First-principles data

formula	space group	system	functional	remark	result
Ni5O8	P2/m	temperature: 300	Boltzmann equation in r2SCAN+U	without scattering by spins	average lattice thermal conductivity at 300 K from the Boltzmann transport equation with r2SCAN+U 26.86 W m-1 K-1; lattice thermal conductivity along the least conductive direction at 300 K (r2SCAN+U) 4.69 W m-1 K-1; r2SCAN+U anisotropy ratio (max/min) of the lattice thermal conductivity at 300 K 11.9
Cd₂SSe	P3m1, #156	-	DFT-HSE06	-	theoretical energy gap 1.70 eV
AsMgSbSn	I2₁2₁2₁, #24	wavelength: 850, thickness: 1000, diameter: 20, bias: 1, gap: HSE06, bands: hse06	AMSET (on HSE06's bands)	-	photodiode electron mobility μ_n 2382.7 cm²/(V s); hole mobility in the photodiode 209.1 cm²/(V s)
LiAlGeO4	Imma	temperature: 300	DFT-r2SCAN	-	largest principal value of the r2SCAN BTE lattice thermal conductivity tensor at 300 K 29.02 W m-1 K-1; isotope-pure κ_ph at T = 300 K, averaged over directions (BTE, r2SCAN) 26.78 W m-1 K-1; relative weight of four-phonon processes in the scattering of heat-conducting phonons at 300 K (r2SCAN Boltzmann transport) 1.8 %; phonon mean free path at which the normalized cumulative κ_L reaches 0.5 (BTE with r2SCAN, T = 300 K) 94.0 nm; κ_lat along the a axis at 300 K from the phonon Boltzmann equation in r2SCAN 23.19 W m-1 K-1; r2SCAN lattice thermal conductivity κ_L in the b direction at 300 K from the phonon Boltzmann equation 29.02 W m-1 K-1
Si₄TiV₉W₂	P4̄m2, #115	-	linear response in r2SCAN	-	electron-phonon interaction constant λ 0.91
Cu₂S₄TiZn	I4̄2m, #121	-	HSEsol	-	theoretical energy gap 1.63 eV
O₉Pa₂Si₂	Pmmn, #59	-	DFT-r2SCAN	-	rigidity modulus 54 GPa; Young's modulus 139 GPa
MgSb₃Sn₃Te	Pm3̄m, #221	-	r2SCAN+rVV10	-	rigidity modulus 24 GPa; Young's modulus 63 GPa